Computed values

ordered AlSe0.5S0.5, ultrathin sheet
functional: revPBE
calculated smallest direct gap: 2.723 eV

MgAl [P4/mmm]
functional: DFT (PBE)
remark: doubtful
energy relative to the R-3m order: -33.20 meV/atom

MgBe2H6 [C222]
functional: HSE06@PBE
calculated smallest direct gap: 6.631 eV

IrPtGe2 [Pmn2_1], biaxial ε∥ = +1.6%, (001) plane
functional: DFT (r2SCAN)
density of states within about 0.2 eV of the Fermi level: 0.147 states/eV per atom
energy relative to the unstrained cell: 7.578 meV/atom
mean in-plane stress, positive in tension: 4.781 GPa